We ran transition-state theory on r²SCAN+rVV10 on tetrakis(dimethylamido)hafnium adsorbed on a full inhibitor layer of aniline (bound by aniline → C6H6N* + ½ H2; 2.0 per nm²) on pristine Co(0001) (surface cell area 1.47 nm², p = 10 Pa) (remark: not checked against measurements; the inhibitors move aside, over an unknown barrier; with estimated vibrations) and found that its log10 of the equilibrium fractional coverage by the intact molecule, ignoring reactions (250 °C) is -7.7. We ran harmonic transition-state theory on optB88-vdW//rev-vdW-DF2 on the reaction Ru(PhEt)(chd)* → Ru(cyclo[C(CHCH3)CHCHCHCHCH])(chd)* + H* on Ru(0001) precovered with 5.0 O per nm² (1.59 nm² cell, PhEt: ethylbenzene, chd: 1,3-cyclohexadiene) (remark: the same calculation in rev-vdW-DF2 missed its lab check on clean surfaces' barriers; may be too fast, as any rise to the separated fragments isn't counted) and found that its log10 of the forward rate constant in s⁻¹ (200 °C) is 8.6, its log10 of the forward rate constant in s⁻¹ (300 °C) is 9.3 and its log10 of the forward rate constant in s⁻¹ (400 °C) is 9.9. We ran r²SCAN+rVV10 on the reaction H* + H* → H2(g) (recombinative desorption) at the two atoms of one dimer (Si-H and Si-H) on otherwise clean Si(001)-2×1 with one C atom occupying the closest equivalent top site that is not bonded to the site (cell cross-section 2.36 nm² parallel to the surface) and found that its zero-point correction to the activation barrier is -0.10 eV and its zero-point correction to the reaction energy (to the separated products) is -0.16 eV. When the recoil ejection of CuF from the surface of (111) surface of copper, initially bare, with 4.6 fluorine atoms added per square nanometer (kick along the outward normal to the group CuF as a whole with ligands that it shared with its neighbours, which has 9 Cu-Cu and 2 F-Cu bonds to the surface and whose Cu lies 1.45 Å below the highest atom, 0.66 nm² cell at 0 K, one trajectory after a recoil of 5.387 eV) is calculated with r²SCAN molecular dynamics (remark: may be off, as the trajectory didn't conserve energy well), the magnetic moment within the CuF's atomic spheres (at 155.03 fs) is 0.00 μB. We ran rev-vdW-DF2//r²SCAN+rVV10 on the reaction SiH2* → SiH* + H* (decomposition of an adsorbed fragment; the group's H moves to a surface Si atom that is bonded to its site) bridging neighbouring atoms of two dimers in one row (Ge and Ge) on Si(001) 2×1 surface without co-adsorbates (cell cross-section 2.36 nm² parallel to the surface) (remark: not checked against measurements) and found that its reaction energy (to the product, at the best site found) is -0.65 eV. When an ordered monolayer of the carboxylic acid C13H26O2 (R-COOH → RCOO* + H*, R = dodecyl, H* on a surface anion) on bare anatase TiO2(101) (3.45 molecules per nm², 2 per cell) is calculated with optB88-vdW on rev-vdW-DF2 geometries (remark: not checked against measurements), the reaction energy per molecule (from the uncoated surface and the gas, negative if favourable) is -2.69 eV. We ran HISS on a C dangling bond (backed by three Si) with added H near the interface of nitrided SiO2 on the polar faces of 4H-SiC (1.0 Å into the 4H-SiC from interface 2, the C face, (000-1), of 4H-SiC against nitrided SiO2) (remark: one site in one model; a lower structure may be missing; the same calculation in HSE06 missed its lab check) and found that its binding energy (positive if bound) relative to a free H atom (charge 0 before and after) is 4.34 eV, its binding energy (positive if bound) relative to a free H atom (Fermi level at the VBM of 4H-SiC) is 4.34 eV, its binding energy (positive if bound) relative to a free H atom (Fermi level at mid-gap of 4H-SiC) is 4.34 eV and its binding energy (positive if bound) relative to a free H atom (Fermi level at the CBM of 4H-SiC) is 2.80 eV. When a Zn atom (bonded to 4 O; 3.51 Å from the defect) at interstitial H (charge -1; as H on metal; nearest metals Ga at 1.6 Å, Zn at 2.4 Å, Ga at 3.3 Å, Zn at 3.4 Å and Zn at 3.5 Å) in a-InGaZnO4 at a low density of 4.75 g/cm³ is calculated with LAK on r²SCAN geometries (remark: such values missed their lab check; a learned potential made the glass; usually not the lowest form at this charge), the quadrupole coupling C_Q of ⁶⁷Zn is -19.2 MHz. We ran RPBE//rev-vdW-DF2 on the reaction MoOI4* → MoI4* + O* on Mo(321) (remark: only an estimate, as no saddle converged; further bonds break past the saddle) and found that its activation barrier from the adsorbed reactant is 0.12 eV and its energy of the transition state relative to the gas-phase reactant is -5.73 eV. We ran r²SCAN (VASP) on Ga on Ge's site at the intrinsic stacking fault on (111) in Ge (space group Fd-3m) (charge -1, relative to its site in the bulk) (remark: not checked against measurements) and found that its site energy (0.4 Å from the fault's middle, in hexagonal stacking) is 0.022 eV, its site energy (2.9 Å from the fault's middle, in hexagonal stacking) is 0.007 eV, its site energy (3.7 Å from the fault's middle, in cubic stacking) is 0.017 eV and its site energy (10.3 Å from the fault's middle, in cubic stacking) is -0.001 eV. When NH3 adsorbed on Ir(211) (1.09 nm² of surface per periodic cell) is calculated with r²SCAN+rVV10//rev-vdW-DF2 (remark: at best metastable in rev-vdW-DF2), the mean adsorption energy per adsorbate (negative if bound) (9.1 per nm²) is -0.73 eV. We ran r2SCAN on one H atom captured by and sitting in an O vacancy of amorphous In2O3 (averaged over sites) (remark: a learned potential made the glass; not checked against measurements; in r2SCAN it would probably ionise first at some sites) and found that its lowest single-hop barrier (charge +1, from H on metal to a hydroxyl) is 1.18 eV. We ran scalar-relativistic PBE0 on a single gas-phase pair of neutral Mg and Re atoms (most stable electronic state found, E = 0 for the dissociated atoms) (remark: not checked against measurements) and found that its interaction energy (0.25 Å apart) is 8531.6 eV, its interaction energy (0.3 Å apart) is 5421.7 eV, its interaction energy (0.35 Å apart) is 3620.8 eV, its interaction energy (0.4 Å apart) is 2519.7 eV, its interaction energy (0.45 Å apart) is 1802.2 eV and its interaction energy (0.5 Å apart) is 1307.6 eV. We ran rev-vdW-DF2 on r²SCAN+rVV10 geometries on the reaction B-C + H2O → B-OH + H-C of one molecule with one B-C bond in Si28B24N54C8H10 model of amorphous SiBCN with 8 at.% hydrogen (averaged over 3 representative bonds) (remark: barely checked against measurements; the glass is a bond-switching model; this glass's gap and easiest reactions may be those of defects; probably about 0.2 eV too low, to judge by coupled cluster on molecules; many such bonds gave no path; at some sites a higher saddle may lie on the way) and found that its transition-state energy (relative to the free gas and the empty glass) is 1.19 eV and its activation barrier (from the molecule's lowest state beside the bond) is 1.75 eV. We ran BEEF-vdW on rescaled rev-vdW-DF2 geometries on TiAl(110) (γ phase, Al termination) with Sn on one top-plane Al site (indexing convention: 4 atoms per unit cell) (remark: the same calculation in rev-vdW-DF2 missed its lab check on pure metals) and found that its substitution energy (Sn taken from solid α-Sn, Al returned to solid Al) is -0.44 eV and its segregation energy (from the like site 5.5 Å deep, negative if this site is favored) is -0.89 eV. When hydrogenated amorphous silicon nitride (SiN:H) with 20% H (modelled as Si44N62H26) (over 5 cells of 132 atoms) is calculated with r²SCAN+rVV10 (remark: the glass is a bond-switching model), the density is 2.52 g/cm³. We ran r²SCAN+rVV10 on the etch step (*Si)SiF3 + H2O(g) → *SiH + SiF3(OH)(g) (H2O breaking the last Si-Si back bond; once the site has reacted with 2 HF) on Si(111), with one H on each top Si atom (1.15 nm² cell) and found that its Si-O distance at the transition state (a bond that the reaction forms) is 1.78 Å, its Si-H distance at the transition state (a bond that the reaction forms) is 2.06 Å, its O-H distance at the transition state (a bond that the reaction breaks) is 1.07 Å, its Si-Si distance at the transition state (a bond that the reaction breaks) is 3.16 Å and its lower bound on the transition state's imaginary frequency is 478 cm-1. When the Sb adatom defect in free-standing monolayer WS2 (2H phase) is calculated with rev-vdW-DF2, the most stable charge with Fermi level in mid gap is 0.00 e. We ran r²SCAN+rVV10 on the Na_{Ge} defect in cristobalite-like GeSe2 (space group #122) (remark: this charge state isn't settled) and found that its distance from the Na atom to its nearest neighbour, Se (charge -3) is 2.73 Å and its displacement of the Na atom from the lattice site (charge -3) is 0.04 Å. When an O-site vacancy at the (010)-plane 180° domain wall in Pca2₁ orthorhombic ZrO2 (locally Pbca wall with tetragonal-mode reversal but no polar-layer shift, moving with O going through the metal plane, one q = +2 defect per 54 Å² of wall, located at (0.25, 0.25, 0.25) in the non-polar parent cell, 4-fold O site) is calculated with PBEsol on r²SCAN+rVV10 geometries (remark: not checked against measurements; uncorrected for its images' field, which can attract the wall), the barrier for the wall to step through the defect (easier direction) is 1.026 eV, the barrier for the wall to step through the defect (harder direction) is 1.117 eV, the highest overall climb for the wall to pass the defect (easier direction) is 1.194 eV and the highest overall climb for the wall to pass the defect (harder direction) is 1.194 eV. We ran RPBE on r²SCAN geometries on Au_{i} diffusion in TiC (space group #225) (remark: not checked against measurements) and found that its migration barrier (in all three dimensions) is 4.14 eV, its solution energy at the highest saddle (against bulk Au) is 11.35 eV, its energy of the true interstitial above the lowest form, where it takes a host atom's site is 3.73 eV and its migration barrier as a true interstitial, never resting on a host atom's site is 0.75 eV. When gaseous ZrCl(NH2)2 (name: diamidochlorozirconium) is calculated with ωB97M-V//ωB97X-D3(BJ), the Zr 4d share of the orbital emptied by vertical ionization is 66 %, the Zr 5s share of the orbital emptied by vertical ionization is 29 % and the root-mean-square radius of the orbital emptied by vertical ionization is 1.6 Å. When bis(cyclopentadienyl)dimethylhafnium adsorbed on a full inhibitor layer of acetic acid (bound by AcOH + OH* → C2H3O2* + H2O; 3.4 per nm²), less one molecule per cell, on amorphous SiO2 film surface with an areal OH density of 4.1/nm² (cell footprint 1.45 nm²) is calculated with r²SCAN+rVV10 (remark: not checked against measurements; one patch of a glass that a learned potential made; the slab has a lower form), the molecular adsorption energy (negative if bound) is -0.78 eV. We ran scalar-relativistic r²SCAN on a single gas-phase pair of neutral Mn and Tl atoms (head-on impact, CM-frame energies, lowest electronic state obtained) (remark: not checked against measurements; lacks spin-orbit coupling, which matters here) and found that its distance of closest approach (at 1 eV) is 2.123 Å, its distance of closest approach (at 3 eV) is 1.942 Å, its distance of closest approach (at 10 eV) is 1.698 Å, its distance of closest approach (at 30 eV) is 1.447 Å and its distance of closest approach (at 100 eV) is 1.145 Å.